DFT results

W5Si3 (space group I4/mcm, no. 140), W5Si3-type crystal, [001] shear loading on (110), cell otherwise free to relax / DFT-r2SCAN / length of the most stretched W–Si bond at 17.5% shear strain: 2.874 Å / length of the most stretched W–Si bond at 21% shear strain: 2.968 Å / length of the most stretched W–Si bond at 24.5% shear strain: 3.070 Å / length of the most stretched W–Si bond at 25.5% shear strain: 3.108 Å / length of the most stretched W–Si bond at 26.2% shear strain: 3.136 Å / length of the most stretched W–Si bond at 27.1% shear strain: 3.181 Å